DFT results

ordered Ga0.5Al0.25In0.25As0.75Sb0.25 (space group Cm, monoclinic) by DFT-LDA -> enthalpy of mixing ΔH_mix from the Fmm2 end members Ga2Al2As3Sb and Ga2In2As3Sb -0.830 meV/atom